r²SCAN+rVV10 gives RuBi4 in P4/nbm a compression modulus of 70 GPa.